{"compound": "Ca2GeSi", "space_group": "P21/m", "method": "r2SCAN", "real dielectric function ε1(633 nm)": 13, "ε2 at 633 nm": 6.3}